Computed values

Q: What does HSE06@PBE give for potassium niobate [Amm2]?
A: The calculated energy band gap is 3.80 eV.